CrN [I4/mmm] (under biaxial strain of +2% in the (110) plane) was studied in optB86b-vdW, where its magnetic moment equals 0.00 μ_B/atom.
Zr3CrSe6 [R-3] was studied in PET-OMat-S (machine-learned potential), where its cell volume per atom equals 22.4 Å^3/atom.
Within r2SCAN meta-GGA, TiZr2CrN4 [R3m] (remark: doubtful: it includes the strain energy of another functional's geometry) is found to have a formation enthalpy of -1.61 eV/atom.
IrRu7 [Fm-3m] was studied in WC (remark: doubtful: it includes the strain energy of another functional's geometry), where its formation enthalpy equals 0.07 eV/atom.